## gaseous RuCpCl(CO), name: carbonylchloro(cyclopentadienyl)ruthenium
ωB97X-D3(BJ) results
minimum Ru–C distance between central atom and ligand: 1.897 Å
longest Ru(center)–C(ligand) distance: 2.206 Å
Ru–Cl interatomic distance: 2.275 Å
C–Ru–Cl angle: 98 deg
C–Ru–Ct angle (Ct = cyclopentadienyl centroid): 127 deg
Cl–Ru–Ct angle (Ct = cyclopentadienyl centroid): 135 deg

## gaseous Ru(C2H4)(CO)⁺, doublet, cation of: carbonyl(ethylene)ruthenium
ωB97X-D3(BJ) results
minimum Ru–C distance between central atom and ligand: 1.835 Å
longest Ru(center)–C(ligand) distance: 2.103 Å
C-Ru-C2H4 angle: 92 degrees

## gaseous Ru(MeCp)(NH2), name: amido(methylcyclopentadienyl)ruthenium
ωB97X-D3(BJ) results
minimum Ru–C distance between central atom and ligand: 2.068 Å
longest Ru(center)–C(ligand) distance: 2.178 Å
Ru–N interatomic distance: 1.907 Å
MeCp-Ru-N angle: 147 degrees

## gaseous Ru(PhEt)(chd), name: (1,3-cyclohexadiene)(ethylbenzene)ruthenium
ωB97X-D3(BJ) results
minimum Ru–C distance between central atom and ligand: 2.114 Å
longest Ru(center)–C(ligand) distance: 2.233 Å
PhEt-Ru-chd angle: 176 degrees

## gaseous Ru(CO)4(OH2)⁺, doublet, cation of: aquatetracarbonylruthenium
ωB97X-D3(BJ) results
minimum Ru–C distance between central atom and ligand: 1.897 Å
longest Ru(center)–C(ligand) distance: 1.988 Å
distance from central Ru to ligand O: 2.216 Å
narrowest C–Ru–C angle: 89 deg
widest angle at ruthenium between two Ru–C bonds: 170 deg
θ_min(C–Ru–O): 88 deg

## gaseous RuCpMe(CO)2, name: dicarbonyl(cyclopentadienyl)(methyl)ruthenium
ωB97X-D3(BJ) results
minimum Ru–C distance between central atom and ligand: 1.864 Å
longest Ru(center)–C(ligand) distance: 2.258 Å
narrowest C–Ru–C angle: 87 deg
widest angle at ruthenium between two Ru–C bonds: 92 deg
lowest value of ∠C–Ru–Cp: 119 deg
largest C–Ru–cyclopentadienyl angle: 129 deg

## gaseous Ru(EtCp)(dmpd)⁺, doublet, cation of: (2,4-dimethylpentadienyl)(ethylcyclopentadienyl)ruthenium (DER)
ωB97X-D3(BJ) results
minimum Ru–C distance between central atom and ligand: 2.177 Å
longest Ru(center)–C(ligand) distance: 2.233 Å
EtCp-Ru-dmpd angle: 164 degrees

## gaseous Ru(allyl)Br(CO)⁻, doublet, anion of: (allyl)bromo(carbonyl)ruthenium
ωB97X-D3(BJ) results
minimum Ru–C distance between central atom and ligand: 1.845 Å
longest Ru(center)–C(ligand) distance: 2.227 Å
Ru–Br interatomic distance: 2.548 Å
Br–Ru–C angle: 99 deg
Br-Ru-allyl angle: 132 degrees
C-Ru-allyl angle: 129 degrees

## gaseous Ru(CO)4(NH3)⁻, doublet, in loosely held pieces, anion of: amminetetracarbonylruthenium
ωB97X-D3(BJ) results
shortest Ru–C distance: 1.888 Å
Ru–N interatomic distance: 4.037 Å

## gaseous Ru(PhEt)(dmbd)⁺, doublet, cation of: (2,3-dimethylbutadiene)(ethylbenzene)ruthenium
ωB97X-D3(BJ) results
minimum Ru–C distance between central atom and ligand: 2.138 Å
longest Ru(center)–C(ligand) distance: 2.285 Å
PhEt-Ru-dmbd angle: 161 degrees

## gaseous Ru(CO)4(NH3)
PBE0-D3(BJ) results
r_min(Ru–C), centre to ligand: 1.868 Å
largest Ru-C separation between central Ru and a ligand C: 1.936 Å
R(Ru-N), central atom-ligand: 2.208 Å
intrinsic atomic orbital charge on the central Ru: 0.51 e
QTAIM charge on the central Ru: 0.73 e

## gaseous Ru(dmpd)2⁺, doublet, cation of: bis(2,4-dimethylpentadienyl)ruthenium
ωB97X-D3(BJ) results
minimum Ru–C distance between central atom and ligand: 2.192 Å
longest Ru(center)–C(ligand) distance: 2.256 Å
dmpd-Ru-dmpd angle: 166 degrees

## gaseous Ru(allyl)Br(CO)2⁺, doublet, cation of: (allyl)bromodicarbonylruthenium
ωB97X-D3(BJ) results
minimum Ru–C distance between central atom and ligand: 1.835 Å
longest Ru(center)–C(ligand) distance: 2.224 Å
Ru–Br interatomic distance: 2.340 Å
θ_min(Br–Ru–C): 95 deg
largest angle subtended at Ru by Br and C: 105 deg
Br-Ru-allyl angle: 133 degrees

## gaseous Ru(MeCp), name: (methylcyclopentadienyl)ruthenium
ωB97X-D3(BJ) results
minimum Ru–C distance between central atom and ligand: 2.090 Å
longest Ru(center)–C(ligand) distance: 2.168 Å

## gaseous Ru(CO)2(CNMe), name: dicarbonyl(methyl isocyanide)ruthenium
ωB97X-D3(BJ) results
minimum Ru–C distance between central atom and ligand: 1.788 Å
longest Ru(center)–C(ligand) distance: 2.024 Å
narrowest C–Ru–C angle: 87 deg
widest angle at ruthenium between two Ru–C bonds: 175 deg

## gaseous RuMe(CO)⁺, triplet, cation of: carbonyl(methyl)ruthenium
ωB97X-D3(BJ) results
minimum Ru–C distance between central atom and ligand: 1.878 Å
longest Ru(center)–C(ligand) distance: 1.990 Å
θ(C–Ru–C): 93 deg